Computed values

When AgO$_{2}$Pd (space group Pmmm, no. 47) is calculated with r²SCAN (remark: doubtful: two programs disagree under PBEsol), the mean distance between the palladium site and the 4 closest atoms is 2.009 Å.

We ran r²SCAN on B$_{2}$O$_{4}$Pd (space group C2/c, no. 15) and found that its mean distance between the palladium site and the 4 closest atoms is 2.163 Å.